Computed values

One Ar atom in low-density non-crystalline SiO₂ (at the transition state in the bottleneck of one simulation cell, within a ring of 10 Si and 10 O, centered 2.87 Å from the nearest atom of the unperturbed glass, shortest contact Ar···O 2.97 Å) was studied in r2SCAN+rVV10 (remark: the glass is a bond-switching model; the top is approximate, as no saddle converged), where its net Bader charge of the argon atom equals 0.00 e, its max. atomic displ. (host atoms) equals 0.10 Å and its strain energy of the glass network equals 0.02 eV. One Ar atom in amorphous Si₄₆N₃₂C₂₆H₂₈ (SiCN:H, [H] = 21 at.%) (at the saddle point in the ring of 11 Si, 5 C and 6 N atoms forming one cell's bottleneck, centered 1.69 Å from the closest atom of the undeformed glass, with a closest contact of 2.24 Å between Ar and H) was studied in r2SCAN+rVV10 (remark: the glass is a bond-switching model), where its net Bader charge of the argon atom equals -0.02 e, its max. atomic displ. (host atoms) equals 0.75 Å and its strain energy of the glass network equals 0.48 eV.